Computed values

We ran r2SCAN meta-GGA on the (21̄1̄6) facet of rhombohedral Ti₂Te₃ (space group R3̄, rhombohedral) and found that its adsorption energy of whole H2 in r2SCAN is -0.30 eV.
When monoclinic PtTi₁₅O₃₂ (space group C2, monoclinic) is calculated with r2SCAN meta-GGA, the bulk modulus is 229 GPa.
As measured, BaO (NaCl type, Fm-3m) has a bulk modulus of 69 GPa (mean cation polyhedral modulus, equals crystal's by symmetry). We ran r2SCAN meta-GGA on cubic BaO (space group F4̄3m, cubic) and found that its bulk modulus is 53 GPa.
When trigonal Bi₂CdO₆ (space group P321, trigonal) is calculated with HSE06 hybrid DFT, the calculated band gap is 0.91 eV.